First-principles data

[r²SCAN] rock-salt magnesium sulfide: calculated least direct gap = 4.64 eV
[HSE] zinc-blende beryllium oxide: calculated least direct gap = 9.57 eV [experiment: BeO (P63mc): band gap = 10.6 eV]
[HSE] nickel cobalt oxide Ni3CoO4 in Cmmm, no. 65: calculated least direct gap = 4.14 eV, density = 6.73 g/cm³, energy above competing phases = 12 meV/atom
[HSE] intermetallic Cs3Tl2Sn4 in Immm, no. 71: calculated least direct gap = 1.32 eV, calculated band gap with spin-orbit coupling = 1.20 eV
[r²SCAN+U+rVV10] cobalt tin oxide CoSnO4 in P2/m, no. 10: calculated least direct gap = 1.37 eV
[HSE] calcium beryllium manganese oxide CaBeMn3O8 in R-3m, no. 166: calculated least direct gap = 3.16 eV, density = 4.29 g/cm³, energy above competing phases = 206 meV/atom
[HSE] magnesium zinc selenide MgZn3Se4 in P-43m, no. 215: calculated least direct gap = 2.64 eV
[r²SCAN] Pd2HfO6 in C2/m: calculated least direct gap = 1.19 eV